Relaxed structures from a DFT study of the ligand transfer F* + HI → I* + HF, which hands I to a top Zr atom (originally bonded to 5 F and 3 O) on fluorinated monoclinic ZrO2(-111), with 18.0 F per nm²

They can include metastable forms and reference structures, such as a clean host or a free molecule. Learned potentials proposed many of the starting structures, and made any amorphous part.

A slab (F48HIO48Zr36), relaxed in r2SCAN+rVV10 with the first 48 atoms held:
134
Lattice="11.9703 0 0 -4.9808 11.1149 0 0 0 25" pbc="T T F"
F 9.416 1.998 6.005
F 3.769 5.708 6.004
F -1.879 9.416 6
F 6.556 1.361 6.582
F 0.907 5.067 6.582
F 7.224 8.771 6.582
F 2.499 2.951 6.812
F 8.819 6.657 6.812
F 3.168 10.36 6.813
F -0.054 2.424 6.918
F 6.268 6.127 6.92
F 0.618 9.832 6.919
F 1.662 0.015 7.116
F 7.983 3.722 7.116
F 2.332 7.427 7.116
F 10.669 0.321 7.457
F 5.018 4.027 7.457
F -0.633 7.733 7.457
Zr 9.733 2.516 7.792
Zr 4.082 6.221 7.793
Zr -1.568 9.925 7.79
O 4.276 0.652 7.855
O -1.375 4.358 7.854
O 4.945 8.062 7.856
Zr 6.382 0.217 8.083
Zr 0.73 3.923 8.081
Zr 7.05 7.628 8.082
Zr 3.832 2.529 8.253
Zr -1.818 6.235 8.253
Zr 4.502 9.94 8.254
F 8.421 0.907 8.529
F 2.77 4.612 8.528
F -2.88 8.319 8.529
Zr 0.496 0.382 8.725
Zr 6.815 4.087 8.724
Zr 1.165 7.793 8.724
F 1.828 2.098 8.913
F 8.149 5.802 8.914
F 2.499 9.507 8.915
O 5.924 2.207 8.965
O 0.273 5.912 8.964
O 6.593 9.617 8.966
O -0.662 2.122 9.224
O 5.658 5.827 9.225
O 0.008 9.533 9.225
O 8.57 3.279 9.473
O 2.92 6.984 9.473
O -2.73 10.69 9.473
O 3.852 2.962 10.197
O -1.798 6.673 10.196
O 4.522 10.374 10.209
O 6.663 0.243 10.525
O 1.004 3.944 10.507
O 7.322 7.657 10.515
O 0.222 0.289 10.842
O 6.545 3.99 10.84
O 0.894 7.701 10.839
Zr 5.556 2.019 11.127
Zr -0.093 5.724 11.123
Zr 6.222 9.433 11.14
O 4.252 0.462 11.309
Zr -0.284 2.362 11.336
O -1.402 4.167 11.3
Zr 6.035 6.068 11.334
O 4.921 7.872 11.319
Zr 0.389 9.774 11.339
Zr 8.609 3.543 11.539
Zr 2.954 7.241 11.542
Zr -2.693 10.951 11.543
O 9.722 1.736 11.567
O 4.069 5.44 11.556
O -1.576 9.148 11.566
Zr 2.769 3.883 11.745
Zr -2.878 7.589 11.744
Zr 8.429 0.172 11.771
O 1.78 1.908 12.031
O 8.096 5.615 12.025
O 2.455 9.312 12.039
O 7.325 1.956 12.384
O 1.664 5.66 12.36
O -3.976 9.371 12.37
O 4.476 2.939 12.676
O -1.174 6.632 12.677
O 5.143 10.34 12.72
O -0.246 2.645 13.4
O 6.059 6.314 13.402
O 0.427 10.044 13.403
O 2.66 0.084 13.662
O 8.983 3.798 13.651
O 3.317 7.457 13.655
O 2.401 3.701 13.898
O -3.245 7.394 13.89
O 3.067 11.093 13.929
F 0.174 0.121 13.953
F 6.499 3.807 13.964
F 0.84 7.512 13.963
Zr 1.511 1.827 14.14
Zr 7.83 5.529 14.139
Zr 2.181 9.219 14.143
F 6.248 8.665 14.349
F 5.541 1.296 14.352
F -0.097 4.989 14.36
Zr 4.487 3.372 14.626
Zr -1.159 7.064 14.623
Zr 7.601 1.987 14.745
Zr 5.184 10.775 14.679
Zr 1.95 5.691 14.791
Zr -3.68 9.385 14.781
O 9.7 1.551 14.948
O 4.05 5.251 15.024
O -1.569 8.952 14.979
Zr -1.413 3.392 15.095
Zr 4.912 7.088 15.095
Zr -0.733 10.802 15.107
F 3.29 1.881 15.43
F -2.354 5.573 15.429
F 3.998 9.225 15.374
F 0.33 2.158 15.753
F 6.671 5.891 15.755
F 1.027 9.596 15.761
F 8.402 3.439 15.964
F 2.738 7.173 15.976
F 6.65 10.294 16.022
F -2.845 10.843 15.987
F 5.808 2.987 16.071
F 0.185 6.653 16.065
F 7.348 0.883 16.275
F 1.778 4.53 16.285
F 8.179 8.201 16.273
F 4.586 0.208 16.89
F -1.089 3.885 16.888
F 5.245 7.609 16.885
I 9.437 0.049 18.193
H 5.82 10.437 18.672
